With optB88-vdW//r2SCAN+rVV10, we obtain for an inhibitor layer of p-toluidine (bound by toluidine + OH* → C7H8N* + H2O) on amorphous HfO2 surface with an OH density of 6.7 nm⁻² (1.19 nm² cell) (remark: r2SCAN+rVV10 missed its lab check on layers' densities and losses; one patch of a glass that a learned potential made) a reaction energy per added molecule (from 0 to 0.8 per nm²) of 0.21 eV. With rev-vdW-DF2//r2SCAN+rVV10, we obtain for an inhibitor layer of benzaldehyde (bound by benzaldehyde → benzaldehyde*) on pristine TiN(100) (1.78 nm² cell) (remark: r2SCAN+rVV10 missed its lab check on layers' densities and losses) a reaction energy per added molecule (from 0 to 0.6 per nm²) of -1.60 eV. Calculations on an inhibitor layer of aniline (bound by aniline → C6H6N* + ½ H2) on Mo(110), with half a layer of O in threefold hollows (2×1) (1.82 nm² cell) with r2SCAN+rVV10 (remark: this method missed its lab check on layers' densities and losses) yield a reaction energy per added molecule (from 0 to 0.6 per nm²) of -1.37 eV. Calculations on an inhibitor layer of aniline (bound by aniline → C6H6N* + H*, opening a bond of the surface) on Si0.5Ge0.5(100) whose mixed Si-Ge dimers bear OH on Si and H on Ge, on alternating sides of the row (1.22 nm² cell) with HSE06-D3(BJ)//r2SCAN+rVV10 (remark: r2SCAN+rVV10 missed its lab check on layers' densities and losses; this layer may not form) yield a reaction energy per added molecule (from 0 to 0.8 per nm²) of -0.93 eV. Calculations on an inhibitor layer of (tert-butyl)(dimethylamino)dimethylsilane (bound by SiMe2(tBu)(NMe2) → SiC8H20N* + ½ H2) on clean (110) surface of tungsten (1.48 nm² cell) with r2SCAN+rVV10 (remark: this method missed its lab check on layers' densities and losses; its electronic state is in doubt) yield a reaction energy per added molecule (from 0 to 0.7 per nm²) of -1.59 eV.